First-principles data

We ran r2SCAN+rVV10 on the reaction Si-O + HF → Si-F + H-O of one molecule with one Si-O bond in bond-switching model of amorphous SiO2 at normal density (encounter complex before reaction at one typical 1.63 Å bond, first shell of attacked Si: 4 O, of departing O: 2 Si, angle at O 130°) (remark: the glass is a bond-switching model) and found that its distance between the attacked Si and the leaving O is 1.63 Å, its Si···F separation of the attacked centre and the guest molecule's F is 3.34 Å, its F(molecule)–H(transferred) distance is 0.95 Å and its distance of the transferred hydrogen atom from the leaving oxygen atom is 4.19 Å.